DFT results

orthorhombic KBa2BiO5 in Immm, No. 71, -1.5% biaxial strain parallel to (010), zero out-of-plane strain
functional: MACE-MPA-0 (machine-learned potential)
strain energy: 4.931 meV/atom
direction-averaged in-plane stress σip (positive for tension): -2.729 GPa

monoclinic FeCo3Au3 in Cm, No. 8
functional: DFT-r2SCAN
magnetic moment: 1.26 μB/atom